Simulation summary

When La4C2F5 in Immm is calculated with DFT (r2SCAN), the compression modulus is 63 GPa.

When V3Mn2Rh in P4/mmm, No. 123 is calculated with DFT (r2SCAN), the compression modulus is 115 GPa.

We ran DFT (r2SCAN) on Y3IrAg2In3 in P-62m, No. 189 and found that its compression modulus is 86 GPa.

We ran DFT (r2SCAN) on Au2InGe in Pmmn, No. 59 and found that its compression modulus is 94 GPa.